DFT results

1. isolated system of one neutral nickel atom and one neutral niobium atom, lowest electronic state found, classical scattering by the repulsive part of the potential, Nb striking Ni at rest, by laboratory energy: scalar-relativistic r2SCAN (remark: not checked against measurements) nuclear stopping cross-section εn at an incident energy of 258 eV 449 eV Å², nuclear stopping cross-section εn at an incident energy of 775 eV 871 eV Å², nuclear stopping cross-section εn at an incident energy of 2583 eV 1670 eV Å², nuclear stopping cross-section εn at an incident energy of 7749 eV 2680 eV Å²
2. L12 Mg3In in Pm-3m: RPBE (remark: not checked against measurements) Sharvin conductance per unit area through the (001) plane 0.809 ×10¹⁵ S/m², Sharvin conductance per unit area through the (110) plane 0.829 ×10¹⁵ S/m², Sharvin conductance per unit area through the (111) plane 0.819 ×10¹⁵ S/m², ballistic conductance per area, mean over all planes 0.822 ×10¹⁵ S/m²
3. oxygen vacancy in TiN(001)/m-HfO₂(010)/TiN(001) stack with oxygen content raised by 3.7 atoms per nm², 7.0 Å from the electrode's outer plane at interface 2, in the monoclinic HfO2, at a site bonded to 4 Hf, 9.4×10¹³ per cm²: LAK (remark: one site in one model; the defect moves or rebonds away from this site; includes another atom's leaving its site; only metastable here; the charge is unsure) charge state at the electrode Fermi level 2 e
4. clean (010)-oriented NiSi surface (Pnma convention, b shorter than a and c), C atom (bonded to 3 H and Si; one of 3 alike) of intact adsorbed SiMe3(OMe), coverage 0.89 per nm²: r2SCAN+rVV10 (remark: the thin slab distorts; the surface is metastable, as it has a lower form) d_min(C–H) 1.09 Å, maximum C–H bond length 1.10 Å, C–Si bond length 1.85 Å, height h above the top non-H atom of the adsorbate-free slab 2.7 Å